Simulation summary

compound & space group & case & theory & remark & E_vac − E_VBM [eV] \\
\hline
AlGa5Se6 & - & sheet & LAK & doubtful & 6.09 \\
ScZnAlO4 & R3m & (11-20) surface, 6.4 Å film & GGA-PBE & - & 6.02 \\
tetragonal γ-LiAlO₂ & - & (001) facet, 7.9 Å film & GGA-PBE & - & 6.27 \\
rhombohedral MgZnO₂ & R3̄m, No. 166 & (112̄0) facet, 7.6 Å film & PBE+D3(BJ) & - & 4.54 \\
rhombohedral InGa₂AlAs₄ & R3m, No. 160 & (112̄0) facet, 8.3 Å film & AM05 & - & 4.94 \\
orthorhombic Sn₂NBr & Pmn2₁, No. 31 & nanosheet, 2 layers & revPBE+D3(BJ) & - & 5.42 \\
hexagonal InN & - & (112̄0) facet, 8.8 Å film & LAK & - & 5.55 \\
cubic Cs₂PdF₆ & Fm3̄m, No. 225 & (110) facet, 12.6 Å film & GGA-PBE & - & 7.06 \\
Hf₃ZrSe₆S₂ & - & nanosheet & PBE0@PBE & - & 6.56 \\
tetragonal PbF₂ & P4₁2₁2, No. 92 & (001) facet, 12.1 Å film & r2SCAN+D3(BJ) & - & 6.76 \\
orthorhombic IrSbTe & Pca2₁, No. 29 & (100) facet, 12.8 Å film & GGA-PBEsol & - & 4.83 \\
rhombohedral SnGeSe₂ & R3m, No. 160 & (112̄0) facet, 8.2 Å film & r²SCAN & - & 5.01 \\